DFT results

Q: What does DFT (PBEsol) give for a (10-10) slab of Pt1 Se1 Te1 (space group No. 164) (thickness t = 13.6 Å)?
A: The work function is 5.1 eV.

Task: estimate the DFT (PBE) result for a (010) slab of NaBiS<sub>2</sub> (sodium bismuth sulfide) (space group No. 43) (thickness t = 5.8 Å).
Answer: electron affinity 3.9 eV